Q: What does HSE03 give for a neutral Nb vacancy in lithium niobite (LiNbO₂) (32-atom cell) (remark: doubtful: the step to a band edge, which was taken from another method's bands, may not hold here)?
A: The calculated gap between filled and empty levels is 0.000 eV.

Q: What does PBE0 give for a neutral B-on-P antisite in AlBNP (P3m1) (36-atom cell)?
A: The calculated gap between filled and empty levels is 1.020 eV.

Task: estimate the PBEsol result for a N-for-O substitution (next to 6 Mg) in Mg5 O6 Zn1 (No. 12) (1 in 12).
Answer: calculated gap between filled and empty levels 0.000 eV

Task: estimate the PBEsol result for a neutral Si vacancy (next to 2 Ge and 2 Si) in ordered Ge₀.₃₇₅Si₀.₆₂₅ (No. 38) (32-atom cell).
Answer: calculated gap between filled and empty levels 0.000 eV

Task: estimate the PBE result for a neutral Si vacancy (next to 2 Si and 2 Sn) in ordered Sn₀.₂₅Si₀.₇₅ (No. 115) (32-atom cell).
Answer: calculated gap between filled and empty levels 0.000 eV

Task: estimate the HSEsol result for Sb substituting for S (next to 1 Mg and 3 Zn) in Mg2CdZnS4 (R3m) (1 in 16).
Answer: calculated gap between filled and empty levels 0.000 eV

Q: What does PBE give for a neutral In vacancy (site 3 of 4) in As3 Ga1 In2 (No. 8) (36-atom cell)?
A: The calculated gap between filled and empty levels is 0.000 eV.

Q: What does PBE0 give for a Bi-for-Te substitution (site 2 of 2) in ordered MgS₀.₇₅Te₀.₂₅ (No. 6) (1 in 4)?
A: The calculated gap between filled and empty levels is 0.000 eV.

Q: What does PBEsol give for Si3Ge2Sn (P3m1)?
A: The calculated gap between filled and empty levels is 0.127 eV.

Task: estimate the PBE+D3(BJ) result for neutral antisite Se on the S sublattice in S2 Se4 Zr3 (No. 164) (36-atom cell).
Answer: calculated gap between filled and empty levels 0.117 eV

Q: What does PBEsol give for neutral antisite P on the As sublattice in As1 In4 P2 Sb1 (No. 6) (32-atom cell)?
A: The calculated gap between filled and empty levels is 0.000 eV.

Task: estimate the rVV10 result for a Sb-for-Sn substitution (site 1 of 2) in ordered Sn₀.₂Si₀.₃Ge₀.₅ (No. 8) (1 in 6).
Answer: calculated gap between filled and empty levels 0.000 eV